{"compound": "In-Ga-Zn oxide (amorphous, 2:1:1 metal atomic ratio)", "system": "In atom (bonded to 5 O; to 6 O without the defect; 2.39 Å from the defect) at an O vacancy (charge 0; the missing O was bonded to 2 In, 1 Ga and 1 Zn; nearest metals Zn at 1.4 Å, In at 2.3 Å, In at 2.4 Å, Ga at 2.4 Å and Zn at 3.5 Å)", "method": "HSE06 on r2SCAN geometries", "remark": "such values missed their lab check, which had only other elements; a learned potential made the glass; it may ionize in a larger cell", "¹¹⁵In C_Q [MHz]": 160}
{"compound": "amorphous InGaZnO4 of low density (4.75 g/cm³)", "system": "In atom (bonded to 5 O; 2.20 Å from the defect) at an O vacancy holding one H (charge -1; as H on metal; the missing O was bonded to 3 In; nearest metals In at 2.0 Å, In at 2.2 Å, In at 2.3 Å, Ga at 3.2 Å and Zn at 3.6 Å)", "method": "r²SCAN", "remark": "such values missed their lab check, which had only other elements; a learned potential made the glass; it may ionize in a larger cell; metals trap two of the electrons, and in HSE06 such forms are almost never as stable as charge +1", "¹¹⁵In C_Q [MHz]": 335, "quadrupolar asymmetry": 0.67}
{"compound": "In-Ga-Zn oxide (amorphous, 4:1:1 metal atomic ratio)", "system": "In atom (bonded to 5 O; 2.77 Å from the defect) at an O vacancy (charge +2; the missing O was bonded to 3 In and 1 Zn; nearest metals Zn at 2.1 Å, In at 2.4 Å, In at 2.7 Å, In at 2.8 Å and Ga at 3.2 Å)", "method": "r²SCAN", "remark": "such values missed their lab check, which had only other elements; a learned potential made the glass; includes a lasting rearrangement of the glass", "¹¹⁵In C_Q [MHz]": 246, "quadrupolar asymmetry": 0.32}
{"compound": "indium zinc oxide (amorphous, 1 In per 1 Zn)", "system": "In atom (bonded to 5 O; to 6 O without the defect; 2.69 Å from the defect) at an O vacancy (charge +2; the missing O was bonded to 3 In and 1 Zn; nearest metals Zn at 2.1 Å, In at 2.4 Å, In at 2.6 Å, In at 2.7 Å and Zn at 2.8 Å)", "method": "LAK on r2SCAN geometries", "remark": "such values missed their lab check, which had only other elements; a learned potential made the glass; the sign means little, as η is near 1", "¹¹⁵In C_Q [MHz]": -166}
{"compound": "In-Ga-Zn oxide (amorphous, 3:2:1 metal atomic ratio)", "system": "In atom (with a share of the trapped electrons; neighbours O at 2.23, 2.23, 2.24 and 2.38 Å; nearest metal In at 2.81 Å; 4.25 Å from the defect) at interstitial H (charge -1; as a hydroxyl; nearest metals Zn at 2.3 Å, Ga at 2.5 Å, In at 2.7 Å, In at 2.7 Å and In at 2.7 Å)", "method": "LAK on r2SCAN geometries", "remark": "such values missed their lab check, which had only other elements; a learned potential made the glass; it may ionize in a larger cell; metals trap two of the electrons, and in HSE06 such forms are almost never as stable as charge +1; includes a lasting rearrangement of the glass; the sign means little, as η is near 1", "¹¹⁵In C_Q [MHz]": -277, "quadrupolar asymmetry": 0.93}
{"compound": "amorphous In-Ga-Zn oxide (In:Ga:Zn = 5:1:6)", "system": "In atom (bonded to 5 O; 3.72 Å from the defect) at an O vacancy holding one H (charge +1; as H on metal; the missing O was bonded to 1 In, 1 Ga and 2 Zn; nearest metals Ga at 1.8 Å, Zn at 2.0 Å, In at 2.1 Å, Zn at 2.7 Å and Zn at 3.0 Å)", "method": "HSE06 on r2SCAN geometries", "remark": "such values missed their lab check, which had only other elements; a learned potential made the glass", "¹¹⁵In C_Q [MHz]": 293}
{"compound": "amorphous In-Ga-Zn oxide (In:Ga:Zn = 1:1:2)", "system": "In atom (bonded to 4 O; to 5 O without the defect; 2.63 Å from the defect) at an O vacancy holding one H (charge +1; as H on metal; the missing O was bonded to 3 In and 1 Zn; nearest metals Zn at 1.9 Å, In at 2.2 Å, In at 2.3 Å, In at 2.7 Å and Zn at 3.6 Å)", "method": "LAK on r2SCAN geometries", "remark": "such values missed their lab check, which had only other elements; a learned potential made the glass; includes a lasting rearrangement of the glass", "¹¹⁵In C_Q [MHz]": -350}
{"compound": "In-Ga-Zn oxide (amorphous, 3:1:2 metal atomic ratio)", "system": "In atom (bonded to 5 O at 2.02 to 2.23 Å), quenched sample no. 3, free of defects", "method": "r²SCAN", "remark": "such values missed their lab check, which had only other elements; a learned potential made the glass", "¹¹⁵In C_Q [MHz]": -190, "quadrupolar asymmetry": 0.84}
{"compound": "indium gallium oxide (amorphous, 3 In per 1 Ga)", "system": "In atom (bonded to 6 O at 2.12 to 2.45 Å), quenched sample no. 2, free of defects", "method": "HSE06 on r2SCAN geometries", "remark": "such values missed their lab check, which had only other elements; a learned potential made the glass", "¹¹⁵In C_Q [MHz]": -158}
{"compound": "In-Ga-Zn oxide (amorphous, 2:3:1 metal atomic ratio)", "system": "In atom (bonded to 5 O at 2.05 to 2.22 Å), quenched sample no. 2, free of defects", "method": "LAK on r2SCAN geometries", "remark": "such values missed their lab check, which had only other elements; a learned potential made the glass", "¹¹⁵In C_Q [MHz]": 224}
{"compound": "indium gallium oxide (amorphous, 1 In per 1 Ga)", "system": "In atom (bonded to 6 O at 2.10 to 2.48 Å), quenched sample no. 3, free of defects", "method": "r2SCAN with semicore states", "remark": "such values missed their lab check, which had only other elements; a learned potential made the glass; the sign means little, as η is near 1", "¹¹⁵In C_Q [MHz]": -184}
{"compound": "In-Ga-Zn oxide (amorphous, 4:2:3 metal atomic ratio)", "system": "In atom (bonded to 5 O; to 6 O without the defect; 2.47 Å from the defect) at an O vacancy holding one H (charge +1; as H on metal; the missing O was bonded to 1 In, 1 Ga and 2 Zn; nearest metals Ga at 1.7 Å, Zn at 2.1 Å, In at 2.5 Å, Zn at 2.8 Å and Zn at 3.5 Å)", "method": "r²SCAN", "remark": "such values missed their lab check, which had only other elements; a learned potential made the glass; the sign means little, as η is near 1", "¹¹⁵In C_Q [MHz]": -280, "quadrupolar asymmetry": 0.90}
{"compound": "amorphous In-Zn oxide (In:Zn = 5:1)", "system": "In atom (bonded to 6 O at 2.08 to 2.33 Å), defect-free, quenched sample 1", "method": "r2SCAN with semicore states", "remark": "such values missed their lab check, which had only other elements; a learned potential made the glass", "¹¹⁵In C_Q [MHz]": 199}
{"compound": "In-Ga-Zn oxide (amorphous, 3:1:1 metal atomic ratio)", "system": "In atom (bonded to 6 O; 3.07 Å from the defect) at interstitial H (charge -1; as a hydroxyl; nearest metals In at 2.5 Å, Zn at 2.7 Å, In at 2.7 Å, In at 2.8 Å and In at 3.1 Å)", "method": "r²SCAN", "remark": "such values missed their lab check, which had only other elements; a learned potential made the glass; it may ionize in a larger cell; metals trap two of the electrons, and in HSE06 such forms are almost never as stable as charge +1; includes a lasting rearrangement of the glass", "¹¹⁵In C_Q [MHz]": 90, "quadrupolar asymmetry": 0.12}
{"compound": "amorphous In-Ga-Zn oxide (In:Ga:Zn = 10:1:1)", "system": "In atom (bonded to 6 O at 2.10 to 2.26 Å) (the lower in coupling of 2 such), defect-free, quenched sample 1", "method": "HSE06 on r2SCAN geometries", "remark": "such values missed their lab check, which had only other elements; a learned potential made the glass; the sign means little, as η is near 1", "¹¹⁵In C_Q [MHz]": 186}
{"compound": "In-Ga-Zn oxide (amorphous, 2:2:1 metal atomic ratio)", "system": "In atom (bonded to 5 O at 2.11 to 2.25 Å), quenched sample no. 6, free of defects", "method": "r²SCAN", "remark": "such values missed their lab check, which had only other elements; a learned potential made the glass", "¹¹⁵In C_Q [MHz]": -169, "quadrupolar asymmetry": 0.88}